Formula & Case & Functional & Remark & Mean Born effective charge of Hf along a [e] & Mean Born effective charge of Hf along b [e] & Mean Born effective charge of Hf along c [e] & Mean Born effective charge of O along a [e] & Mean Born effective charge of O along b [e] & Mean Born effective charge of O along c [e] \\
\hline
a (001) superlattice of perovskite SrTiO3 and SrHfO3 & 1 and 3 cation planes in turn, stress-free, space group Pc, pseudocubic axes a ≤ b & PBEsol on r²SCAN+rVV10 geometries & not checked against measurements & 5.74 & 5.74 & 6.03 & -2.74 & -2.74 & -2.81 \\